Computed values

| Compound | Symmetry | System | Theory | Remark | Enthalpy of formation [eV per atom] | experimental value |
|---|---|---|---|---|---|---|
| tetragonal ordered Hf$_{0.5}$Zr$_{0.5}$N | P4/mmm, No. 123 | ordered P4/mmm structure with 22% unlike-atom pairs | DFT-PBEsol | - | -1.97 | - |
| CdAl2SnO6 | P-3m1 | - | DFT (LDA) | doubtful: it includes the strain energy of another functional's geometry | -2.32 | - |
| monoclinic SnSi$_5$C$_3$Ge$_3$ | Pm, No. 6 | - | DFT (LDA) | doubtful: it includes the strain energy of another functional's geometry | 0.29 | - |
| tetragonal GeSb$_2$Se$_4$ | I-4m2, No. 119 | - | DFT (LDA) | - | -0.11 | - |
| HfZrSi2 | Pmc21 | - | MACE-MPA-0 (machine-learned potential) | - | -0.89 | - |
| CsCl-type SnSb | Pm-3m, No. 221 | - | SevenNet-0 (machine-learned potential) | - | 0.13 | - |
| monoclinic ScInO$_3$ | Cm, No. 8 | - | SevenNet-l3i5 (machine-learned potential) | - | -2.48 | - |
| trigonal MoRu$_2$Ni$_2$Al$_4$ | P3m1, No. 156 | - | PET-OMat-S (machine-learned potential) | - | -0.07 | - |
| monoclinic LaAlTa$_2$S$_8$ | Cm, No. 8 | - | PET-OMat-S (machine-learned potential) | - | -1.10 | - |
| hexagonal YN | P6$_3$/mmc, No. 194 | NiAs-type before relaxation | DFT-PBE | - | -1.38 | YN (fcc, Fm-3m): formation enthalpy -1.55 eV/atom (298 K) |
| orthorhombic WAl$_2$B$_2$ | Imm2, No. 44 | - | PBE+rVV10L | doubtful: it includes the strain energy of another functional's geometry | 0.13 | - |
| BaYbPBr | R3m | - | DFT-PBE | - | -1.59 | - |
| orthorhombic CaFeOS | Cmc2$_1$, No. 36 | - | vdW-DF-cx | doubtful: it includes the strain energy of another functional's geometry | -1.80 | - |
| ReSTe | P-6m2 | - | DFT-PBE | doubtful: it includes the strain energy of another functional's geometry | 0.07 | - |
| tetragonal Sr$_2$MnReBi$_4$ | I-4m2, No. 119 | - | DFT-PBE | doubtful | -0.09 | - |
| tetragonal CdTiO$_2$S | P4/mmm, No. 123 | - | RPBE | - | -1.75 | - |
| monoclinic Na$_2$NiF$_5$ | C2/m, No. 12 | - | PBE+U | - | -2.47 | - |
| tetragonal CdGeO$_2$ | P4/nmm, No. 129 | - | rev-vdW-DF2 | - | -0.95 | - |
| triclinic GaSiGe$_2$ | P1, No. 1 | ordered P1 structure with 50% unlike-atom pairs | DFT (LDA) | - | 0.17 | - |
| monoclinic W$_2$TiRuO$_8$ | Pm, No. 6 | - | DFT (LDA) | doubtful: it includes the strain energy of another functional's geometry | -2.49 | - |
| orthorhombic InGa$_2$As$_3$ | C222$_1$, No. 20 | - | DFT-PBE | - | -0.31 | - |
| SiSeBr2 | C2/m | - | rSCAN | doubtful: it includes the strain energy of another functional's geometry | -0.16 | - |
| monoclinic MgGeO$_3$ | C2/m, No. 12 | - | optB88-vdW | doubtful: it includes the strain energy of another functional's geometry | -2.41 | MgGeO3 (phase not stated): formation enthalpy -1208.3 kJ/mol, or -2.5046 eV/atom (298 K) |
| tetragonal ordered Ga$_{0.2}$Al$_{0.8}$Sb | I-4, No. 82 | - | RPBE | doubtful: it includes the strain energy of another functional's geometry | -0.20 | - |
| monoclinic Mo$_3$Ru$_3$P$_2$ | Pm, No. 6 | - | DFT-r2SCAN | doubtful: it includes the strain energy of another functional's geometry | -0.12 | - |
| trigonal Sr$_2$TiNbSe$_6$ | P-3m1, No. 164 | - | PET-OMAD-S (machine-learned potential) | - | -1.31 | - |
| orthorhombic Hf$_3$SnO$_8$ | Amm2, No. 38 | - | SCAN | doubtful: it includes the strain energy of another functional's geometry | -3.35 | - |
| trigonal ordered Ta$_{0.75}$Nb$_{0.25}$SSe | P3m1, No. 156 | - | DFT-r2SCAN | doubtful: it includes the strain energy of another functional's geometry | -1.04 | - |
| rhombohedral CdSnN$_2$ | R3m, No. 160 | - | DFT-PBE | doubtful: it includes the strain energy of another functional's geometry | 0.42 | - |
| monoclinic In$_2$Ga$_2$N$_3$As | Pm, No. 6 | - | DFT-PBE | - | -0.06 | - |
| cubic W$_3$Pt | Pm-3m, No. 221 | - | DFT-r2SCAN | doubtful: it includes the strain energy of another functional's geometry | 0.03 | - |
| tetragonal AgGaSeTe | P4/mmm, No. 123 | - | DFT-r2SCAN | - | -0.19 | - |